First-principles data

Formula	Space group	System	Method	Remark	ΔE_f [eV]
Hf5S6Se2Te2	Cm	neutral Hf interstitial, 30-atom cell, from the pure elements	PET-OMat-S+D3(BJ) (machine-learned potential)	-	-1.24
InGa3As4	#6	V_As^{×} (site 3 of 4), 32-atom cell, from the pure elements	DFT-PBEsol	-	2.44
Hg2Zn3Se2Te3	Cm	neutral Hg-on-Zn antisite (site 3 of 3), 30-atom cell, from the pure elements	DFT-HSE06	-	0.89
Zr2V3W	#166	Vac_Zr^{×}, 24-atom cell, from the pure elements	vdW-DF-C09	doubtful: it includes the strain energy of another functional's geometry	5.33
Nb2MoVS8	#25	Mo_Nb^{×} (site 1 of 2), 24-atom cell, from the pure elements	SevenNet-l3i5 (machine-learned potential)	doubtful: it includes the strain energy of another functional's geometry	0.37
LaSnSe	I4/mmm	neutral Sn-on-Se antisite, 30-atom cell, from the pure elements	DFT-r2SCAN	doubtful	2.08
MgLaNi2Si2	#164	Mg_La^{×}, 24-atom cell, from the pure elements	DFT (LDA)	doubtful: it includes the strain energy of another functional's geometry	2.68
La4IrPdTe2	#10	V_Te^{×} (site 1 of 2), 32-atom cell, from the pure elements	PET-MAD-S 1.6 (machine-learned potential)	-	3.98
MgSc2Br6	#12	V_Sc^{×}, 27-atom cell, from the pure elements	HSE06+D3(BJ)	doubtful: it includes the strain energy of another functional's geometry	0.02
AuCu5	#189	V_Cu^{×} (next to 3 Au and 9 Cu), 36-atom cell, Cu-rich	r²SCAN+D3(BJ)	doubtful	0.90
LaRhSi2	#11	V_La^{×}, 32-atom cell, from the pure elements	r²SCAN+rVV10	doubtful: it includes the strain energy of another functional's geometry	4.18
Co3NiO8	#166	Ni_Co^{×}, 24-atom cell, from the pure elements	r²SCAN+rVV10	doubtful: the cells may differ in a second way, such as a distortion that only some of them made, so their differences needn't come from the stated change	0.14
CaNiPt3O8	#166	Ca_Pt^{×}, 26-atom cell, from the pure elements	DFT-HSE06	-	-1.84
Ti8AlC4	#12	H_i^{×}, 26-atom cell, from the pure elements	TM	doubtful: it includes the strain energy of another functional's geometry	-0.61
RhCo4Ga5	#123	V_Co^{×} (next to 6 Co and 8 Ga), 40-atom cell, from the pure elements	DFT-r2SCAN	-	0.17
W2Ru3Co3	P-6m2	neutral Co vacancy, 24-atom cell, from the pure elements	PET-OMat-S (machine-learned potential)	-	2.38
InB4P5	#8	P_i^{×}, 30-atom cell, from the pure elements	SG4	doubtful: it includes the strain energy of another functional's geometry	2.81
Ba2AuO2I	#166	V_Au^{×}, 24-atom cell, from the pure elements	SevenNet-0 (machine-learned potential)	-	1.15
PtAu	P4/nmm	neutral Pt vacancy, 36-atom cell, Pt-rich	SG4	doubtful: it includes the strain energy of another functional's geometry	1.40
BaIrGa2	#194	Ir_i^{×}, 32-atom cell, from the pure elements	DFT-PBEsol	doubtful	1.10
Mg2PbSnSe4	#25	Sn_Mg^{×} (site 1 of 2), 32-atom cell, from the pure elements	DFT-r2SCAN	-	2.08
Y5NiPb3	P63/mcm	neutral Pb vacancy, 36-atom cell, from the pure elements	BLYP	doubtful: it includes the strain energy of another functional's geometry	2.31
SnAl2O4	Ama2	neutral O vacancy (site 1 of 3), 42-atom cell, from the pure elements	DFT-HSE06	-	5.85
Pd13Cu3	#38	V_Cu^{×} (next to 1 Cu and 11 Pd), 32-atom cell, Pd-rich	PET-OMAD-S (machine-learned potential)	-	1.38
SrPd2ZnGa	#119	V_Sr^{×}, 25-atom cell, from the pure elements	DFT-HSE06	doubtful: it includes the strain energy of another functional's geometry	3.35
Sr3BiS4	I4/mmm	neutral S vacancy (next to 1 Bi and 5 Sr), 32-atom cell, from the pure elements	MACE-MPA-0 (machine-learned potential)	-	2.28
SrAgCrSe3	#11	Se_Ag^{×}, 24-atom cell, from the pure elements	DFT-r2SCAN	-	1.54
CsKAgSb	#40	V_K^{×}, 32-atom cell, from the pure elements	DFT-r2SCAN	-	1.54
Mo4P3As5	#8	O_i^{×}, 36-atom cell, from the pure elements	DFT-r2SCAN	-	-1.09
La3Pt2Zn4	#12	V_Zn^{×} (next to 1 Pt and 2 Zn), 27-atom cell, from the pure elements	vdW-DF-cx	doubtful: it includes the strain energy of another functional's geometry	1.41
Ti2BN	#63	V_N^{×}, 32-atom cell, from the pure elements	DFT-r2SCAN	-	3.80
Ta5W2VC8	Cm	neutral W vacancy (site 1 of 2), 48-atom cell, from the pure elements	DFT-r2SCAN	-	1.75